With MACE-MPA-0+D3(BJ) (machine-learned potential), we obtain for BaOCl (C2/m) a compression modulus of 30 GPa.
Calculations on Cu2 S1 Sc2 Te3 (C2, #5) with r²SCAN yield a theoretical density of 5.614 g/cm^3, an average nearest-neighbor distance ⟨dNN⟩ of 2.463 Å, a unit cell dimension a of 13.77 Å, a cell length b of 4.421 Å, a unit cell dimension c of 6.436 Å and a β (conventional cell) of 107.5 deg.
With r²SCAN, we obtain for Cd1 Hg2 Se5 Zn2 (I-4m2, #119) a lowest q = 0 optical phonon frequency ν_opt (minus sign if imaginary) of 20.01 cm-1.
Calculations on La1 Li3 Sb2 (P-3m1, #164) with HSE yield a theoretical density of 4.871 g/cm^3, an average nearest-neighbor distance ⟨dNN⟩ of 2.870 Å, a unit cell dimension a of 4.618 Å, a unit cell dimension c of 7.443 Å and an avg. NN distance at the Sb site (10 neighbors) of 3.066 Å.